Computed values

Within PBE, hexagonal LiFeO2 in P6_3mc (under biaxial strain of +0.75% in the (0001) plane) (remark: not the ground state) is found to have a strain normal to the (0001) plane of -0.196 %.

rhombohedral PbSnP2 in R3m (under biaxial strain of +1.5% in the (0001) plane) was studied in PBE+D3(BJ), where its strain normal to the (0001) plane equals -0.522 %.

trigonal VSSe in P3m1 (under biaxial strain of -0.8% in the (0001) plane) was studied in PBE+D3(BJ), where its strain normal to the (0001) plane equals 0.620 %.

Fe4GeSi3 in R3 (+1% biaxial strain in the (0001) plane) was studied in PBE, where its strain normal to the (0001) plane equals -0.636 %.

rhombohedral Pb4SnSe4Te in R3m (under biaxial strain of -0.75% in the (0001) plane) was studied in rev-vdW-DF2, where its strain normal to the (0001) plane equals 0.792 %.

Within PBE, rhombohedral PrTiO3 in R-3c (under biaxial strain of -2% in the (0001) plane) is found to have a strain normal to the (0001) plane of 1.918 %.

Within PBE, 21R-SiC in R3m (under biaxial strain of +1.2% in the (0001) plane) is found to have a strain normal to the (0001) plane of -0.223 %.

CuPt-ordered InGaSb2 in R3m (under biaxial strain of -1.5% in the (0001) plane) was studied in PBE, where its strain normal to the (0001) plane equals 0.767 %.